r²SCAN molecular dynamics predicts that one impact of a neutral 25 eV Ar atom on β-phase Si3N4(0001) functionalized with 6.0 NH2 nm⁻² and 6.0 NH nm⁻² (incident along the normal, on a line that passes 1.55 Å from H 0.1 Å above the top and 0.40 Å from H 0.8 Å below the top, slab at 0 K, depths below the host's highest atom, negative above it) (remark: one trajectory, not a mean) has a potential energy change ΔV at 228 fs along the trajectory of 5.78 eV.